Simulation summary

When a Si vacancy near the interface of SiO2 on Si0.75Ge0.25(110) strained to Si (8.7 Å into the Si0.75Ge0.25 from interface 1, at a site bonded to 4 Si) is calculated with TASK (remark: one site in one model; one charge is only metastable; the defect moves or rebonds away from this site; a nearby site is lower; a lower state of another sort isn't counted; its rebonding leaves an atom further out short of a bond; not converged with the cell's size; the same calculation in HSE06 missed its lab check), the (-2/-3) charge transition level above the VBM of Si0.75Ge0.25 is 0.90 eV.